* adsorbate cyclo[CH$_2$CH$_2$CH$_2$CHCH] on a NiAl(110) slab with Al and Ni both in the terminating layer: rev-vdW-DF2 (remark: this method missed its lab check) E$_{ads}$ (negative if bound) -0.52 eV, formation energy relative to CH$_4$(g) and H$_2$(g) 4.29 eV
* reaction WSCl$_4$(g) → WCl$_4$(g) + S(g): CCSD(T)//ωB97X-D3(BJ) (remark: not checked against measurements; some of this molecule's thresholds have a large triples correction) BDE(0 K) 4.10 eV
* interstitial O in a non-crystalline In-Ga-Zn mixed oxide (In:Ga:Zn = 5:1:3 by moles of metal), at a site where it rests at charge 0 as a peroxide ion, with O bonded to Zn at 2.02 Å, Zn at 2.10 Å, In at 2.23 Å, and O bonded to Zn at 2.00 Å, In at 2.31 Å: r2SCAN meta-GGA (remark: a learned potential made the glass; not checked against measurements, and a related check on crystals missed; a single hole may be bound too weakly; one site in one model) correlation energy U 0.03 eV
* reaction Cu(acac)* → Cu(CH3C(O)CHC(CH2)O)* + H* on Cu(111), acac: acetylacetonate: harmonic transition-state theory on RPBE//rev-vdW-DF2 log10(k$_f$/s⁻¹) at 200 °C -7.7, log10(k$_f$/s⁻¹) at 300 °C -4.3, log10(k$_f$/s⁻¹) at 400 °C -1.8, log10 k$_b$ (s⁻¹ per site, unit coverages) at 300 °C 7.6
* H interstitial in amorphous InGaZnO$_4$ (cooling rate 270 K/ps): HSE06 hybrid DFT (remark: a learned potential made the glass; not checked against measurements; the RPA puts such levels lower in energy) standard deviation across samples of the (+1/-1) charge transition level, using the most stable site for each charge state (hydride only for charge -1) 0.13 eV
* polar orthorhombic (Pca21) HfO2 with Y on 3.12% of the cation sites and Ta on 3.12% of the cation sites, stress-free, one quasi-random Hf30YTaO64 cell: r2SCAN+rVV10 unit-cell volume per cation site 33.21 Å3, d$_{polar}$, anion average, referenced to fluorite sites 0.286 Å
* trigonal Al$_3$Ni$_2$ [No. 164], Al–vacancy pair on the Ni sublattice: r2SCAN meta-GGA (remark: this method missed its lab check on diffusion in compounds) effective energy of formation of the defect at 300 °C, stoichiometric crystal 1.22 eV
* gas-phase reaction ZnH(OMe) → ZnH2 + HCHO: ωB97M-V//PBE0-D3(BJ) (remark: not checked against measurements) Δ‡H at 298 K (one step) 152.4 kJ mol⁻¹, ΔG‡ (298 K, 1 bar), one step 155 kJ mol⁻¹, ΔG‡ (500 K, 1 bar), one step 156 kJ mol⁻¹, ΔG‡ (700 K, 1 bar), one step 157 kJ mol⁻¹
* the reaction SiN(CH3)2* → N(CH3)2* + Si* on Si-terminated CoSi2(111): rev-vdW-DF2 (remark: not checked against measurements) energy change of the surface reaction, each species adsorbed on its own 0.04 eV
* neutral K atom interacting with a neutral Pt atom in vacuum, most stable electronic state found, E = 0 for the dissociated atoms: scalar-relativistic LDA (remark: not checked against measurements) interatomic potential at 0.7 Å 651.3 eV, interatomic potential at 0.8 Å 383.4 eV, interatomic potential at 0.9 Å 230.0 eV
* amorphous oxide with a metal composition of In:Ga:Zn = 4:2:3, O atom (bonded to 2 In, 1 Ga and 1 Zn at 1.84 to 2.23 Å), non-defective cell, melt-quench realization 6: r2SCAN with semicore states (remark: such values missed their lab check; a learned potential made the glass) ¹⁷O C_Q -3.31 MHz
* gaseous Mo(CO)3(PF3)⁺, doublet, cation of: tricarbonyl(trifluorophosphine)molybdenum: ωB97X-D3(BJ) largest C–Mo–P bond angle 95 °
* β-Si$_3$N$_4$(0001) surface with 6.0 NH$_2$/nm² and 6.0 NH/nm², reaction N-H* + ZrCp(NMe2)3 → N-Zr(C5H5)(NMe2)2* + HNMe2 (first ligand exchange), cell cross-section 1.50 nm² parallel to the surface: r2SCAN+rVV10 (remark: not checked against measurements) precursor-state adsorption energy before reaction (negative = bound) -0.93 eV, E(separated products) − E(separated reactants) -0.44 eV, reaction energy ΔE, separated reactants → separated products, at the most favorable site found -0.53 eV, energy of the adsorbed products relative to the separated reactants, before desorption -0.13 eV
* adsorbate-free c(4×4)β GaAs(001), reaction Zn(C2H5)2(g) → ZnC2H5* + C2H5* (dissociative adsorption) at the two atoms of one dimer (bare As and bare As), middle dimer of the dimer group, 1.28 nm² slab cell: RPBE//r2SCAN+rVV10 (remark: r2SCAN+rVV10 missed its lab check on barriers; other bonds change too; the saddle covers only part of the step) surface reaction barrier from the adsorbed reactant, E$_{act}$ 1.25 eV, TS energy vs. separated reactants 1.68 eV
* MoO2 adsorbed on Mo/Si-terminated tetragonal MoSi2(110): rev-vdW-DF2 nearest-neighbour Mo_ads–Si_surf distance 2.36 Å, shortest Mo_ads–Mo_surf distance 2.83 Å, nearest-neighbour O_ads–Mo_surf distance 2.04 Å, Mo-O bond length of the adsorbed species 1.88 Å
* C [Fd-3m], S on C's site, neutral, 1e20 defects/cm³: r2SCAN + T-matrix and Boltzmann transport (remark: this method missed its lab check) mean defect-induced phonon scattering rate at 4 THz 2.2 ns⁻¹, mean defect-induced phonon scattering rate at 6 THz 22 ns⁻¹, mean defect-induced phonon scattering rate at 8 THz 300 ns⁻¹, mean defect-induced phonon scattering rate at 12 THz 350 ns⁻¹, mean defect-induced phonon scattering rate at 16 THz 240 ns⁻¹, mean defect-induced phonon scattering rate at 24 THz 130 ns⁻¹
* gas-phase silyl group transfer between Nb(CH$_3$)$_3$Cl$_2$ and SiH$_4$ producing Nb(SiH$_3$)(CH$_3$)$_3$Cl and HCl: ωB97X-D3(BJ) length of the first reactant's niobium–chlorine bond undergoing reaction 2.32 Å, MBO of the reacting Nb–Cl bond in reactant 1 1.15, atomic charge of Nb in the first reactant from Hirshfeld population analysis 0.79 e, R_H–Si (reacting bond in reactant 2) 1.48 Å, H–Si Mayer bond order in the second reactant (reacting bond) 0.96
* hydroxylated α-Al$_2$O$_3$(0001) surface (15.3 bridging OH nm⁻²), reaction O-H* + O-Hf(NEtMe)3* → (O)2Hf(NEtMe)2* + HNEtMe (later ligand exchange; following O-H* + Hf(NEtMe)4 → O-Hf(NEtMe)3* + HNEtMe; the grafted Hf is bonded to one O and two OH of the surface), cell cross-section 1.37 nm² parallel to the surface: RPBE//r2SCAN+rVV10 (remark: not checked against measurements) energy of reaction to the separated products -0.64 eV, energy of reaction to the separated products, best of the sites examined -1.06 eV, energy change of reaction up to the adsorbed products -0.22 eV, product desorption energy -0.42 eV
* reaction intermediate along the gas-phase insertion pathway from AlH(CH$_3$)$_2$ and SiF$_2$ to Al(SiHF$_2$)(CH$_3$)$_2$, singlet, both breaking and forming bonds present, off the reaction path: ωB97M-V//ωB97X-D3(BJ) (remark: not checked against measurements) relative enthalpy at 298 K (vs. separated reactants) -92.4 kJ mol⁻¹
* an O vacancy near the interface of SiO2 on the polar faces of 4H-SiC, 0.9 Å into the amorphous SiO2 from interface 1, the Si face, (0001), of 4H-SiC against SiO2, total charge +1, reaction: Si-H-Si → Si-Si + H on a nearby anion: HISS + transition-state theory with a kT/h prefactor (remark: one path at one site in one model; not checked against measurements) common logarithm of the forward rate coefficient in s⁻¹, with zero-point correction, at 125 °C -19.4, common logarithm of the forward rate coefficient in s⁻¹, with zero-point correction, at 400 °C -6.0
* oxidative addition RhCl3(g) + SiH4(g) → RhH(SiH3)Cl3(g): transition-state theory with Eckart tunneling on PBE0-D3(BJ)//ωB97X-D3(BJ) (remark: the same calculation in ωB97M-V missed its lab check on rates; a ground state's spin is unsure; overstated, as the saddle lies below the reactants; may be far slower at low pressure) log10 rate constant (cm3 molecule-1 s-1, 100 °C, high-P limit) -9.4, log10 rate constant (cm3 molecule-1 s-1, 200 °C, high-P limit) -9.3, log10 rate constant (cm3 molecule-1 s-1, 300 °C, high-P limit) -9.5, log10 rate constant (cm3 molecule-1 s-1, 400 °C, high-P limit) -9.7
* amorphous SiO$_2$ with a surface OH density of 4.1 nm⁻², N atom (in C2H7NSi; bonded to 2 C and Si) of the adsorbed product of the step O-H* + O-SiH(NMe2)2* → (O)2SiH(NMe2)* + HNMe2 (earlier: SiH(NMe2)3 binds at O-H and loses NMe2 as HNMe2), coverage = 0.69/nm2: r2SCAN ΔSCF on r2SCAN+rVV10 geometries (remark: not checked against measurements; one small patch, and a learned potential made the glass; the surface is metastable, as it has a lower form; the product may have lower forms) N 1s core-level shift relative to N bonded to 2 C and Si in gas-phase SiH(NMe2)3 0.62 eV, initial-state term of the nitrogen 1s core-level shift (CLS), taking nitrogen bonded to 2 C and Si in an isolated SiH[N(CH₃)₂]₃ molecule as zero 1.04 eV, final-state (screening) part of the N 1s shift (relative to N bonded to 2 C and Si in gaseous SiH(NMe2)3) -0.42 eV
* amorphous Ga-Zn-O with Ga:Zn = 1:5, H atom (of a hydroxyl; nearest O at 0.979 and 1.99 Å; its O has Ga at 1.93 Å (which has 4 O), Zn at 2.12 Å (4 O), Zn at 2.37 Å (3 O)) at interstitial H (charge -1; as a hydroxyl; nearest metals Zn at 2.3 Å, Zn at 2.4 Å, Ga at 2.5 Å, Zn at 2.5 Å and Zn at 2.6 Å): HSE06 on r2SCAN geometries (remark: such values missed their lab check, which had only other elements; a learned potential made the glass; it may ionize in a larger cell; metals trap two of the electrons, and in HSE06 such forms are almost never as stable as charge +1; includes a lasting rearrangement of the glass) C_Q(²H) 0.251 MHz, quadrupolar asymmetry parameter η$_Q$ 0.02
* AlMe3 adsorbed on fluorinated bixbyite Y2O3(111), with 9.3 F per nm², adsorbed without dissociation, 0.52/nm²: rev-vdW-DF2//r2SCAN+rVV10 (remark: not checked against measurements; one of several forms of this termination) adsorption energy with respect to half a free trimethylaluminium dimer -1.36 eV
* N vacancy near the interface of Si$_3$N$_4$ deposited on the polar faces of GaN, a-Si$_3$N$_4$/GaN(000$\bar{1}$) N-face, interface 2, 5.3 Å into the a-Si$_3$N$_4$, site bonded to 3 Si: HSE06 hybrid DFT (remark: one site in one model; a metastable level; includes a wider rearrangement of the stack; not converged with the cell's size; this method missed its lab check) vertical charge transition level above the GaN VBM (charge +3 → +2) 3.69 eV, Franck-Condon shift in the final state of the +3 → +2 charge transition 1.66 eV, vertical charge transition level above the GaN VBM (charge +2 → +3) 0.91 eV, Franck-Condon shift in the final state of the +2 → +3 charge transition 1.12 eV, ΔQ (+3/+2) 2.7 amu^½ Å
* AlCl3 on fluorinated wurtzite ZnO(10-10) with 11.9 F/nm², non-dissociative adsorption, θ = 0.75 nm⁻²: r2SCAN+rVV10 (remark: not checked against measurements; counts from the monomer, though the vapour can be largely dimers; the surface is metastable, as it has a lower form; at best metastable, as a reacted form is lower in r2SCAN+rVV10; a bond of the surface opens) adsorption energy E$_{ads}$ (negative = exothermic) -2.40 eV
* SiH$_2$F$_2$_ads → SiH$_2$F_ads + F_ads on silicon-terminated NbSi$_2$(10$\bar{1}$2): rev-vdW-DF2 length of the breaking Si-F bond in the transition state 2.17 Å, magnitude of the imaginary vibrational wavenumber at the saddle point, slab kept rigid 176 1/cm, net Bader charge on the adsorbate in the activated complex -1.11 e, ZPE difference between transition state and initial state -0.04 eV
* cubic indium(III) phosphide [No. 216], Si_In at the P core of the 30° Shockley partial dislocation, Burgers vector 1/6⟨112⟩, line along ⟨110⟩, glide plane (111), core structure: glide set, with its core atoms paired along the line, one defect per 16.7 Å of line: HSE06 on r2SCAN geometries (remark: not checked against measurements) lowest-formation-energy charge state in the dislocation core, E$_F$ at midgap 1 e, ground-state charge of the defect in bulk material away from the dislocation, E$_F$ at the middle of the band gap 1 e
* m-hafnium dioxide, Y atom occupying a Hf lattice site (Y$_{Hf}$), overall spin moment 2 μB when the defect charge is +1, 1 μB when it is 0: HSE06 hybrid DFT (remark: the same atoms are lower as another defect) ΔQ (+1/0) 4.17 amu^½ Å, maximum atomic displacement between charge states +1 and 0 0.33 Å
* H–I bond cleavage in adsorbed HI, leaving H* and I*, on Al$_3$Sc(111) with mixed Al/Sc termination: harmonic transition-state theory on rev-vdW-DF2 (remark: this method missed its lab check on barriers; the saddle is mainly another motion than the bond's breaking) log10(k$_f$/s⁻¹) at 200 °C 12.0, log10(k$_f$/s⁻¹) at 300 °C 12.2, log10(k$_f$/s⁻¹) at 400 °C 12.4, log10 k$_b$ (s⁻¹ per site, unit coverages) at 300 °C -3.0, log10 of the reactive sticking coefficient at 300 °C 0.0
* the gas-phase dissociation GaMe(SiMe3) → Ga(SiMe3) + CH3: B2GP-PLYP-D3(BJ)//ωB97X-D3(BJ) (remark: not checked against measurements) BDE(0 K) 1.78 eV
* CHCHCO* → C$_2$H$_2$* + CO* on Rh(211): rev-vdW-DF2 (remark: not checked against measurements) energy change of the surface reaction, each species adsorbed on its own -1.02 eV